First-principles data

When rhombohedral SnNi2Sc2Te in R3m is calculated with DFT (PBE), the density is 6.50 g/cm^3, the decomposition energy (negative if stable) is 7 meV/atom and the cohesive energy is 4.69 eV atom⁻¹.

When triclinic V2MnO5 in P-1 is calculated with r²SCAN+U, the density is 4.69 g/cm^3 and the decomposition energy (negative if stable) is 25 meV/atom.